DFT results

We ran DFT-r2SCAN on Sn_{i} migration in niobium disilicide (NbSi2) in P6222 and found that its local magnetic moment on Sn in the most stable configuration is 0 Bohr magnetons, its ground-state relaxation volume is 26.5 Å^3, its shortest Sn-Si distance in the lowest-energy state is 2.68 Å and its shortest Sn-Nb distance in the lowest-energy state is 2.71 Å.